Compound	System	Functional	Remark	Result
amorphous In-Ga oxide (In:Ga = 1:5)	Ga atom (bonded to 5 O at 1.87 to 1.98 Å), defect-free, quenched sample 3	DFT-r2SCAN	such values missed their lab check; a learned potential made the glass; the sign means little, as η is near 1	C_Q(⁷¹Ga) 15.0 MHz; EFG tensor asymmetry 0.97
a-GaZnO (Ga:Zn = 1:1)	Ga atom (with a share of the trapped electrons; neighbours O at 1.82, 1.87 and 1.99 Å; nearest metal Zn at 2.62 Å; 1.5 Å from the defect) at an O vacancy with one H 2.2 Å away (charge -1; as H on metal; the missing O was bonded to 1 Ga and 3 Zn; the metals nearest to the vacant site are Ga at 1.5 Å, Zn at 1.7 Å, Zn at 1.8 Å, Zn at 2.0 Å and Ga at 3.3 Å)	HSE06 on r2SCAN geometries	such values missed their lab check; a learned potential made the glass; metals trap two of the electrons	C_Q(⁷¹Ga) 27.1 MHz; EFG tensor asymmetry 0.32
amorphous 1:4:1 indium-gallium-zinc oxide	Ga atom (bonded to 4 O; 2.90 Å from the defect) at an O vacancy holding one H (charge -1; as H on metal; the missing O was bonded to 2 Ga and 1 Zn; nearest metals Zn at 1.6 Å, Ga at 1.7 Å, Ga at 1.9 Å, Ga at 3.2 Å and Ga at 3.2 Å)	DFT-r2SCAN	such values missed their lab check; a learned potential made the glass; metals trap two of the electrons, and in HSE06 such forms are almost never as stable as charge +1	C_Q(⁷¹Ga) -22.6 MHz; EFG tensor asymmetry 0.56
amorphous Ga-Zn oxide (Ga:Zn = 5:1)	Ga atom (bonded to 4 O; 3.12 Å from the defect) at an O vacancy with one H 2.9 Å away (charge -1; as H on metal; the missing O was bonded to 3 Ga; the metals nearest to the vacant site are Ga at 1.5 Å, Ga at 1.6 Å, Ga at 2.1 Å, Ga at 3.1 Å and Ga at 3.5 Å)	LAK on r2SCAN geometries	such values missed their lab check; a learned potential made the glass; metals trap two of the electrons	C_Q(⁷¹Ga) -23.8 MHz
a-InGaO (In:Ga = 1:2)	Ga atom (bonded to 5 O; 3.53 Å from the defect) at interstitial H (charge +1; as a hydroxyl; nearest metals Ga at 2.4 Å, In at 2.6 Å, Ga at 3.1 Å, Ga at 3.2 Å and In at 3.2 Å)	HSE06 on r2SCAN geometries	such values missed their lab check; a learned potential made the glass; includes a lasting rearrangement of the glass	C_Q(⁷¹Ga) -11.1 MHz
amorphous Ga2O3	Ga atom (bonded to 4 O; to 5 O without the defect; 2.46 Å from the defect) at an O vacancy (charge +2; the missing O was bonded to 3 Ga; nearest metals Ga at 1.8 Å, Ga at 2.5 Å, Ga at 2.5 Å, Ga at 2.5 Å and Ga at 3.1 Å)	DFT-r2SCAN	such values missed their lab check; a learned potential made the glass; includes a lasting rearrangement of the glass	C_Q(⁷¹Ga) 19.4 MHz; EFG tensor asymmetry 0.67
a-GaZnO (Ga:Zn = 2:1)	Ga atom (bonded to 4 O; 2.91 Å from the defect) at an O vacancy with one H 3.0 Å away (charge -1; as H on metal; the missing O was bonded to 2 Ga and 2 Zn; the metals nearest to the vacant site are Ga at 1.1 Å, Ga at 1.7 Å, Zn at 2.5 Å, Ga at 3.2 Å and Zn at 3.4 Å)	LAK on r2SCAN geometries	such values missed their lab check; a learned potential made the glass; metals trap two of the electrons; includes a lasting rearrangement of the glass	C_Q(⁷¹Ga) -10.4 MHz